Simulation summary

| Crystal | Case | Method | Remark | Minimum interatomic distance to Fe [Å] |
|---|---|---|---|---|
| single Fe atom inserted into an amorphous SiN:H network with 20 at.% H | total cell charge 0, mean over cells of the lowest-energy site | r2SCAN meta-GGA | this method missed its lab check; the glass is a bond-switching model; the guest binds to a flaw of the glass in some cells | 1.77 |